Simulation summary

aqueous Si-N acid hydrolysis of Si(OH)3-NH2 (SiN cluster model) with H3O⁺, no further explicit waters, etchant at 1 mol/L, associative path; LC-ωPBE-D3(BJ)/SMD//B3LYP-D4 (remark: this method missed its lab check; the change with temperature is unreliable; with so few waters the separated reactants lie too high, so the etchant seems too reactive; ωB97M-V's Si-N barriers are far below those from measured etch rates); log10 of the per-bond transition state theory rate in s⁻¹ at 80 °C in 1 M etchant: 1.5; log10 of the per-bond transition state theory rate in s⁻¹ at 160 °C in 1 M etchant: 3.6
the aqueous oxidation of the Si-Si bond of SiF-Si at a corner of a ten-atom cage cut from silicon and capped with H, as on a (111) face (a cluster model of silicon) by peracetic acid, 3 further explicit waters, etchant at 1 mol/L, multistep oxidation; PBE0-D3(BJ)/SMD//B3LYP-D4 (remark: this method missed its lab check; the change with temperature is unreliable); log10 of the per-bond transition state theory rate in s⁻¹ at 80 °C in 1 M etchant: 0.3